DFT results

formula & space group & system & method & calculated band gap E$_{g}$ [eV] \\
\hline
Rb3AuGe4 & Pmmn & on the lattice of Cs3AuGe4 & HSE06 & 1.35 \\